Computed values

Crystal; Case; Method; Remark; Result
amorphous InGaZnO4 of low density (4.75 g/cm³); "O atom (bonded to 1 In, 1 Ga and 1 Zn; 2.99 Å from the defect) at interstitial H (charge -1; as H on metal; nearest metals In at 1.7 Å, Zn at 3.2 Å, Ga at 3.4 Å, Ga at 3.7 Å and Zn at 3.8 Å)"; DFT-r2SCAN; "not checked against measurements; a learned potential made the glass; usually not the lowest form at this charge; without the cell's charged background, about 0.2 eV higher per unit of positive charge; with the core hole its sign may differ"; "initial-state O 1s binding-energy shift (relative to its element's mean in the defect-free film) -0.57 eV; initial-state O 1s binding-energy shift (relative to the same atom without the defect) -0.30 eV"
methylated amorphous SiO2 (a model of SiOCH), with 2.8 Si-CH3 and 1.4 OH per nm²; "reaction O-H* + MoO2Cl2 → O-MoO2Cl* + HCl at a full inhibitor layer of butylphosphonic acid (bound by BuPO3H2 + OH* → PC4H10O3* + H2O; 0.7 per nm²), 1.45 nm² cell"; optB88-vdW//r²SCAN+rVV10; "not checked against measurements; an unconfirmed saddle; one patch of a glass that a learned potential made; the slab may have a lower form"; "transition-state energy (relative to the separated reactants) 0.50 eV; activation barrier (from the adsorbed state) 1.48 eV"